Task: estimate the MACE-MPA-0 (machine-learned potential) result for the Au-Li-Ag compound Au6LiAg [No. 65] (+0.75% uniaxial strain along [010]) (remark: without LO-TO splitting).
Answer: highest zone-center phonon 242 cm-1